First-principles data

fergusonite LuNbO4, biaxial ε∥ = +2%, (001) plane; TASK; computed min. direct gap: 4.857 eV